First-principles data

Mg2IrAu (I4/mmm), 197Au Mössbauer spectrum by r2SCAN meta-GGA -> Au quadrupole splitting 2.44 mm/s, electric field gradient V_zz at Au 23.0 ×10²¹ V/m², Au-site field-gradient asymmetry parameter 0.00
Sn2AuLa6 (P-62m), recoil-free γ-ray resonance absorption by gold-197 by r2SCAN meta-GGA -> Au quadrupole splitting 0.61 mm/s, electric field gradient V_zz at Au 5.71 ×10²¹ V/m², Au-site field-gradient asymmetry parameter 0.00
In2AuAg (Amm2), recoil-free γ-ray resonance absorption by gold-197 by r2SCAN meta-GGA -> Au quadrupole splitting 1.59 mm/s, electric field gradient V_zz at Au 15.0 ×10²¹ V/m², Au-site field-gradient asymmetry parameter 0.07
Pd3AuZn4 (P4/mmm), 197Au Mössbauer spectrum by r2SCAN meta-GGA -> Au quadrupole splitting 0.91 mm/s, electric field gradient V_zz at Au 8.56 ×10²¹ V/m², Au-site field-gradient asymmetry parameter 0.00
Zn8PdIr2 (Cmmm), recoil-free γ-ray resonance absorption by iridium-193 by r2SCAN meta-GGA -> Ir quadrupole splitting 1.33 mm/s, electric field gradient V_zz at Ir 7.47 ×10²¹ V/m², Ir-site field-gradient asymmetry parameter 0.99
Al2Ir2Mn2TaTi (P-4m2), recoil-free γ-ray resonance absorption by iridium-193 by r2SCAN meta-GGA -> Ir quadrupole splitting 0.54 mm/s
IrPaLi2O6 (R-3), recoil-free γ-ray resonance absorption by iridium-193 by r2SCAN meta-GGA -> Ir quadrupole splitting 3.15 mm/s, electric field gradient V_zz at Ir 20.3 ×10²¹ V/m², Ir-site field-gradient asymmetry parameter 0.13
AuCuLaSi2 (I-4m2), recoil-free γ-ray resonance absorption by gold-197 by r2SCAN meta-GGA -> Au quadrupole splitting -1.23 mm/s, electric field gradient V_zz at Au -11.6 ×10²¹ V/m², Au-site field-gradient asymmetry parameter 0.00
C20H28AuS6 (P-1), 197Au Mössbauer spectrum by r²SCAN+rVV10 -> Au quadrupole splitting 1.64 mm/s, electric field gradient V_zz at Au 14.6 ×10²¹ V/m², Au-site field-gradient asymmetry parameter 0.60
AgIr2Ca8 (Cm), recoil-free γ-ray resonance absorption by iridium-193 by r2SCAN meta-GGA -> Ir quadrupole splitting -1.25 mm/s, electric field gradient V_zz at Ir -8.10 ×10²¹ V/m², Ir-site field-gradient asymmetry parameter 0.17
Y2Rh3Ir2B4 (Fmmm), 193Ir Mössbauer spectrum by r2SCAN meta-GGA -> Ir quadrupole splitting -2.23 mm/s, electric field gradient V_zz at Ir -12.7 ×10²¹ V/m², Ir-site field-gradient asymmetry parameter 0.95
AlIrRhHf (I-4m2), recoil-free γ-ray resonance absorption by iridium-193 by r2SCAN meta-GGA -> Ir quadrupole splitting 1.09 mm/s, electric field gradient V_zz at Ir 7.04 ×10²¹ V/m², Ir-site field-gradient asymmetry parameter 0.00
IrBrF2 (C2/m), recoil-free γ-ray resonance absorption by iridium-193 by r²SCAN+rVV10 -> Ir quadrupole splitting 0.41 mm/s, electric field gradient V_zz at Ir 2.53 ×10²¹ V/m², Ir-site field-gradient asymmetry parameter 0.58
Mg4IrPt3 (P4/mmm), 193Ir Mössbauer spectrum by r2SCAN meta-GGA -> Ir quadrupole splitting 0.21 mm/s, electric field gradient V_zz at Ir 1.36 ×10²¹ V/m², Ir-site field-gradient asymmetry parameter 0.00
Pt2IrNb3 (P4/mmm), recoil-free γ-ray resonance absorption by iridium-193 by r2SCAN meta-GGA -> Ir quadrupole splitting 0.27 mm/s, electric field gradient V_zz at Ir 1.78 ×10²¹ V/m², Ir-site field-gradient asymmetry parameter 0.00
Zn5PdIr2Mg2 (P4/mbm), recoil-free γ-ray resonance absorption by iridium-193 by r2SCAN meta-GGA -> Ir quadrupole splitting -1.49 mm/s, electric field gradient V_zz at Ir -9.37 ×10²¹ V/m², Ir-site field-gradient asymmetry parameter 0.43
Cr2CoIr (Pmm2), 193Ir Mössbauer spectrum by r2SCAN meta-GGA -> Ir quadrupole splitting -1.63 mm/s, electric field gradient V_zz at Ir -9.35 ×10²¹ V/m², Ir-site field-gradient asymmetry parameter 0.90
Pd4IrY5 (P4/mmm), recoil-free γ-ray resonance absorption by iridium-193 by r2SCAN meta-GGA -> Ir quadrupole splitting 0.21 mm/s, electric field gradient V_zz at Ir 1.36 ×10²¹ V/m², Ir-site field-gradient asymmetry parameter 0.00
Au2Pd8Y (C2/m), recoil-free γ-ray resonance absorption by gold-197 by r2SCAN meta-GGA -> Au quadrupole splitting -0.12 mm/s, electric field gradient V_zz at Au -1.09 ×10²¹ V/m², Au-site field-gradient asymmetry parameter 0.58
AuCuPt2 (C2/m), recoil-free γ-ray resonance absorption by gold-197 by r2SCAN meta-GGA -> Au quadrupole splitting -0.98 mm/s, electric field gradient V_zz at Au -8.14 ×10²¹ V/m², Au-site field-gradient asymmetry parameter 0.93
AuCu3La2 (Fmmm), recoil-free γ-ray resonance absorption by gold-197 by r2SCAN meta-GGA -> Au quadrupole splitting 3.24 mm/s, electric field gradient V_zz at Au 30.5 ×10²¹ V/m², Au-site field-gradient asymmetry parameter 0.03
Au2NiLa6 (P2_1/c), recoil-free γ-ray resonance absorption by gold-197 by r2SCAN meta-GGA -> Au quadrupole splitting 1.78 mm/s, electric field gradient V_zz at Au 15.9 ×10²¹ V/m², Au-site field-gradient asymmetry parameter 0.60
Nb2RhAu (P4/mmm), 197Au Mössbauer spectrum by r2SCAN meta-GGA -> Au quadrupole splitting -0.87 mm/s, electric field gradient V_zz at Au -8.17 ×10²¹ V/m², Au-site field-gradient asymmetry parameter 0.00
AuPd2Sr6 (P-31m), recoil-free γ-ray resonance absorption by gold-197 by r2SCAN meta-GGA -> Au quadrupole splitting 0.03 mm/s